First-principles data

[r²SCAN+D3(BJ)] W5S6Se4 (Cm, no. 8): mh* (harmonic average over directions) = 0.723 m0
[PBEsol] NaBrCl2 (R-3m): mh* (harmonic average over directions) = 1.549 m0
[r2SCAN] Cs3Bi3Te2SSe3 (Cm, no. 8) (remark: doubtful): mh* (harmonic average over directions) = 0.902 m0
[PBEsol] SrCaNb2N2O4 (I4mm) (remark: doubtful): mh* (harmonic average over directions) = 0.592 m0